DFT results

rev-vdW-DF2//r2SCAN+rVV10 gives the reaction Hf* + 4 F* + 2 Sn(acac)2(g) → HfF2(acac)2(g) + 2 SnF(acac)(g) at the added Hf atom (originally bonded to 6 F) on HfF4(100) with a single extra HfF4 formula unit (periodic surface cell, 1.52 nm² in area) (remark: r2SCAN+rVV10 missed its lab check on which materials etch) an overall reaction energy per atom removed of 0.51 eV.
HSE06-D3(BJ)//r2SCAN+rVV10 predicts that the etch reaction ZrF4(s) + 2 NH3(g) → ZrF2(NH2)2(g) + 2 HF(g) of ZrF4 (bulk) [C2/c] (remark: only r2SCAN+rVV10 has a lab check's verdict) has an overall reaction energy per atom removed of 4.68 eV.
rev-vdW-DF2//r2SCAN+rVV10 gives the etch reaction HfF4(s) + THF(g) → HfF4(THF)(g) of HfF4 (bulk) [C2/c] (remark: only r2SCAN+rVV10 has a lab check's verdict) an overall reaction energy per atom removed of 1.05 eV.
RPBE//r2SCAN+rVV10 predicts that the etch reaction 1/2 Al2O3(s) + 3 HCl(g) + 2 pyridine(g) → AlCl3(py)2(g) + 1.5 H2O(g) (py = pyridine) of bulk Al2O3 [R-3c] (remark: only r2SCAN+rVV10 has a lab check's verdict) has an overall reaction energy per atom removed of -1.06 eV.
ωB97M-V//r2SCAN+rVV10 gives the reaction Al* + 3 F* + 3 SiCl4(g) → Al vacancy + AlCl3(g) + 3 SiFCl3(g) at a top Al atom (originally bonded to 5 F) on α-AlF3(01-12) at its fivefold site (1.92 nm² cell) (remark: r2SCAN+rVV10 missed its lab check on which materials etch) an overall reaction energy per atom removed of 4.55 eV.
r2SCAN+rVV10 gives the etch reaction LaF3(s) + CH3COOH(g) → LaF2(CH3COO)(g) + HF(g) of bulk LaF3 [P-3c1] an overall reaction energy per atom removed of 4.36 eV.
ωB97M-V//r2SCAN+rVV10 predicts that the reaction Hf* + 4 F* + 2 C2H6(g) → Hf vacancy + HfF2(C2H5)2(g) + 2 HF(g) at a top Hf atom (originally bonded to 5 F and 1 O) on F-covered amorphous HfO2 (6.7 F atoms/nm²) (periodic surface cell, 1.19 nm² in area) (remark: r2SCAN+rVV10 missed its lab check on which materials etch; one patch of a glass that a learned potential made; the surface is metastable, as it has a lower form) has an overall reaction energy per atom removed of 9.23 eV.
ωB97M-V//r2SCAN+rVV10 predicts that the reaction Ga* + 3 F* + Zn(C2H5)2(g) → Ga vacancy + GaF2(C2H5)(g) + ZnF(C2H5)(g) at a top Ga atom (originally bonded to 5 F) on fivefold site of GaF3(01-12) (periodic surface cell, 2.01 nm² in area) (remark: r2SCAN+rVV10 missed its lab check on which materials etch) has an overall reaction energy per atom removed of 3.82 eV.
RPBE//r2SCAN+rVV10 predicts that the etch reaction NiCl2(s) + 2 NH3(g) → NiCl2(NH3)2(g) of NiCl2 (bulk) [R-3m] (remark: only r2SCAN+rVV10 has a lab check's verdict; another spin state is close in energy) has an overall reaction energy per atom removed of -0.96 eV.
RPBE//r2SCAN+rVV10 predicts that the etch reaction HfO2(s) + 4 Htfac(g) → Hf(tfac)4(g) + 2 H2O(g) (tfac = trifluoroacetylacetonate) of HfO2 (bulk) [P21/c] (remark: only r2SCAN+rVV10 has a lab check's verdict) has an overall reaction energy per atom removed of 0.26 eV.